compound  space group  theory  electron-polaron mass m_pol [m_e]
AgZnF5  P-1, no. 2  r2SCAN  3.5